r2SCAN+rVV10 predicts that Ba2Sr3As3 (space group P63/mcm) has a states at the Fermi level per eV per atom of its element (Ba 5d) of 0.037, a states at the Fermi level per eV per atom of its element (Sr 4d) of 0.16, a states at the Fermi level per eV per atom of its element (As 4s) of 0.004 and a states at the Fermi level per eV per atom of its element (As 4p) of 0.029.
HSE06 gives triclinic ordered InTe₀.₅S₂.₅ (space group P1, triclinic) a computed least direct gap of 2.72 eV, a computed band gap with spin-orbit coupling of 2.52 eV and a computed least direct gap with spin-orbit coupling of 2.67 eV.
r2SCAN predicts that RbOsIrP2 (space group I-4m2) has an interband ε2 (0.5 eV) of 4.5, an interband ε2 (0.75 eV) of 1.3, an interband ε2 (1 eV) of 2.6, an interband ε2 (1.25 eV) of 4.2, an interband ε2 (1.5 eV) of 5.1 and an interband ε2 (2 eV) of 10.
r2SCAN predicts that hexagonal AlBaCu₂ (space group P6₃/mmc, hexagonal) has a bulk modulus of 54 GPa.
r2SCAN+rVV10 predicts that orthorhombic CuScSe₂SrTe (space group Cmcm, orthorhombic) has a mean Bader basin volume (Sr) of 19.5 Å³, a mean Bader basin volume (Cu) of 14.3 Å³, a mean Bader basin volume (Sc) of 11.2 Å³, a mean Bader basin volume (Te) of 36.5 Å³ and a mean Bader basin volume (Se) of 33.2 Å³.
r2SCAN predicts that orthorhombic La₂Mg₄NiPd (space group Amm2, orthorhombic) has an elastic constant (C44) of 15.9 GPa, an elastic constant (C55) of 32.9 GPa and an elastic constant (C66) of 47.0 GPa.
r2SCAN gives monoclinic BaO₈SnV₂ (space group C2/m, monoclinic) an elastic constant (C44) of 35.6 GPa, an elastic constant (C55) of 24.7 GPa, an elastic constant (C66) of 28.3 GPa, an elastic constant (C15) of -16.5 GPa, an elastic constant (C25) of -11.2 GPa and an elastic constant (C35) of -9.1 GPa.
r2SCAN gives orthorhombic Ca₆InPt₂ (space group Immm, orthorhombic) a shear modulus of 19.1 GPa, a Young's modulus of 49.0 GPa, a Poisson ratio of 0.28, a density of 4.76 g/cm³, a hydrostatic bulk modulus of 37.8 GPa and a universal anisotropy index of 0.08.
r2SCAN+rVV10 shifted to the HSE06 gap gives triclinic Br₈Li₂NpPb (space group P1̄, triclinic) a computed onset above band gap of 0.18 eV, an onset of direct absorption at 10 per μm of 4.83 eV, a direct absorption at 589 nm of 0.00 per μm and an efficiency of an ideal solar cell 0.5 μm thick by direct absorption of 10.4 %.
HSE06 predicts that monoclinic IrLiO₆Sr₃ (space group C2/c, monoclinic) has a computed band gap of 1.6 eV.
r2SCAN predicts that orthorhombic BiMg₆Pd₂ (space group Immm, orthorhombic) has a formation energy of -0.4 eV/atom.
r2SCAN+rVV10 shifted to the HSE06 gap predicts that monoclinic Cl₆Rb₂Sr (space group C2/m, monoclinic) has a refractive index at 589 nm (at 7° from a) of 1.59, a refractive index at 589 nm (along b) of 1.60 and a refractive index at 589 nm (nearly perpendicular to the ab plane) of 2.05.
r2SCAN+rVV10 gives cubic ordered InAs₀.₇₅P₀.₂₅ (space group P4̄3m, cubic) a bulk modulus of 63 GPa.
r2SCAN gives hexagonal Al₃CoSc₈ (space group P6₃mc, hexagonal) an electrons per atom (filled shells, Sc 3d) of 1.9, a band centre from the Fermi level (filled shells, Sc 3d) of -1.28 eV, an electrons per atom (filled shells, Co 3d) of 7.9, a band centre from the Fermi level (filled shells, Co 3d) of -1.72 eV, an electrons per atom (filled shells, Al 3p) of 2.8 and a band centre from the Fermi level (filled shells, Al 3p) of -1.79 eV.
r2SCAN+rVV10 gives monoclinic InCmCl₆ (space group C2, monoclinic) a hole mass within layers of 6.3 m_e, a hole density of states mass of 2.4 m_e, an effective density of valence states at 300 K of 9.6e+19 per cm³, a distance to the next valence band of its spin of 0.11 eV and a distance to the valence top of the other spin of 0.52 eV.
r2SCAN predicts that monoclinic As₂Bi₃Sc₆Te (space group C2/m, monoclinic) has a resistivity times mean free path along worst axis of 38.9 ×10⁻¹⁶ Ω m².
r2SCAN+rVV10 predicts that tetragonal Au₃Ba₂Sb₄Sc (space group P4̄m2, tetragonal) has a formation energy of -0.8 eV/atom.
r2SCAN gives cubic Al₈Fe₅ (space group I4̄3m, cubic) a log moment slope with log volume of 1.14 and a hydrostatic bulk modulus of 132 GPa.
r2SCAN gives cubic potassium hexafluoroantimonate a nearest neighbours (Sb–F) of 1.89 Å and a nearest neighbours (K–F) of 2.66 Å.
r2SCAN predicts that tetragonal MgN₄Zr₃ (space group I4/mmm, tetragonal) has a shear modulus of 173 GPa, a Young's modulus of 419 GPa, a Poisson ratio of 0.21, a density of 6.30 g/cm³, a hydrostatic bulk modulus of 240 GPa and a universal anisotropy index of 0.04.
r2SCAN predicts that BaAu9Sb2 (space group R-3m) has a mean Bader charge (Ba) of 1.47 e, a mean Bader charge (Au) of -0.27 e and a mean Bader charge (Sb) of 0.49 e.
r2SCAN+rVV10 predicts that Rb2CuBr2Cl2 (space group Cmce) has a gap slope with pressure of -136 meV/GPa, a computed gap slope with log volume of 2.61 eV, a computed least direct gap slope with log volume of 2.18 eV, a log moment slope with log volume of 0.11 and a hydrostatic bulk modulus of 19.3 GPa.
r2SCAN predicts that the 193Ir nuclear gamma resonance (NGR) spectrum of hexagonal In₃IrSr₂ (space group P6₃/mmc, hexagonal) has an isomer shift against Ir metal (Ir) of -0.65 mm/s.
r2SCAN predicts that ScPdPtAl (space group F-43m) has an elastic constant (C11) of 189 GPa, an elastic constant (C12) of 142 GPa and an elastic constant (C44) of 55.2 GPa.